Simulation summary

1. In2S3 (space group P21/m, monoclinic), (100) facet, 12.4 Å thick film: TASK VBM depth below vacuum 7.3 eV
2. NaO2Cl (space group C2/c, monoclinic), (100) facet, 14.5 Å thick film: DFT (PBEsol) VBM depth below vacuum 5.2 eV